Calculated properties

Compound, Symmetry, System, Theory, Result
MgLi₂Br₄, Fmmm, -, r2SCAN+rVV10, net magnetization 0.00 μB/atom
Zr₃LaN₅, C2/m, (11-1) surface plane, r2SCAN, surface energy σ 1.61 J/m^2
Ba15GdSc16O40, Pm, -, HSE06, calculated band gap 0.13 eV
Tl3Al5O12, Ia-3d, -, r2SCAN, ΔE_f -2.32 eV atom⁻¹